First-principles data

hydroxylated α-Al2O3(0001), with 15.3 bridging OH per nm², reacted Ga2Cl6 (split into 2 × Cl3Ga (on O)), coverage 0.73 per nm² by r2SCAN on r2SCAN+rVV10 geometries (remark: other products may be lower) → adsorbate-induced vacuum level shift relative to the adsorbate-free surface 1.92 eV
bare (111)-oriented silver surface, ordered monolayer of the alcohol C10H5F17O (R-OH → RO* + ½ H2, R = 1H,1H,2H,2H-perfluorodecyl), packing density 2.78 molecules/nm², 1 per supercell by rev-vdW-DF2 (remark: this kind of calculation missed its lab check) → film thickness from the topmost atom of the uncoated substrate to the topmost atom of the monolayer, ignoring hydrogen 11.6 Å